With r2SCAN, we obtain for BaNbRhO6 (No. 149) a largest spin moment on one atom of 0.999 μB.
With PBEsol, we obtain for RbLiZnS2 (No. 22) a calculated band gap of 2.55 eV.